Computed values

| Formula | Space group | Theory | Magnetization M [μB per atom] |
|---|---|---|---|
| CuPO3F·2H2O | P21/c | r2SCAN+rVV10 | 0.00 |